Calculated properties

1. bare Pd(111), surface Pd atom (bonded to 9 Pd, and to C of the adsorbate; 0.2 Å above the adsorbate-free surface's top heavy atom; one of 2 alike) beside reacted GaMe3 (split into CH3Ga (on Pd) and 2 × CH3 (on Pd)), coverage 0.95 per nm²: PBEsol ΔSCF on r2SCAN+rVV10 geometries (remark: its lab check passed, but had no case like this; other products may be lower) Pd 3d5/2 core-level binding energy (CLBE, Fermi-level reference, aligned to one measured peak) 335.74 eV, Pd 3d5/2 relative binding energy (substrate line set to zero) 0.66 eV